DFT results

r2SCAN+rVV10 predicts that the (012) surface plane of tetraarsenic trisulfide (As4S3) (space group Pnma, no. 62) has a surface energy of 0.18 J/m2.
r2SCAN gives TiNb2C3 (space group C2/m, no. 12) a net moment of 0.00 μB/atom.
HSE06, with r2SCAN's spin-orbit correction predicts that Bi3SbS6 (space group P2_1/m, no. 11) (light: 450, lifetime: 1, gap: HSE06, bands: semilocal) has a calculated band gap in the cell of 1.63 eV.
r2SCAN+U gives Mg2FeO2(BO3) (space group Pbam) a shear modulus of 89 GPa and a Young's modulus of 228 GPa.